Computed values

Q: What does MS2 give for Heusler Cu₂InTi?
A: The calculated band gap is 0.00 eV.